Calculated properties

Calculations on BeCdSe₂ (Pmn2₁) with DFT-PBEsol yield a volume of 21.7 Å³ per atom. With MACE-MPA-0 (machine-learned potential), we obtain for Sb substituting for Nb in C15 NbCr2 (Fd-3m) (1 in 8) a substitution energy of 0.51 eV.